We ran DD-RSH-CAM on In substituting for Cd in ordered Mg₀.₅Cd₀.₅Te (space group No. 31) and found that its transition level above valence band (+1/0) is 2.26 eV, its transition level below conduction band (+1/0) is 0.64 eV, its transition level above valence band (0/-1) is 2.27 eV and its transition level below conduction band (0/-1) is 0.64 eV. We ran r2SCAN+rVV10 with HSE06 band edges on Ho substituting for Sr in SrZn₂Sb₂ (space group No. 164) (in the growth that favours it most) and found that its formation energy with Fermi level at valence band top (charge +1) is 0.49 eV and its formation energy with Fermi level at valence band top (charge 0) is 0.86 eV. When Zn on Ga's site next to interstitial Li in zinc-blende GaAs (space group F-43m) is calculated with hybrid DFT (HSE06), the binding energy (positive if they attract) (Zn_Ga(-1) + Li_i(+1) → Zn_Ga–Li_i(0)) is 0.37 eV. We ran r2SCAN+rVV10 with HSE06 band edges on N substituting for Se in ordered Sr₀.₅Ca₀.₅Se (space group No. 129) (site 2c at 0.25 0.25 0.87, in the growth that favours it most) (remark: further charges may be stable) and found that its formation energy with Fermi level in mid gap is 1.84 eV.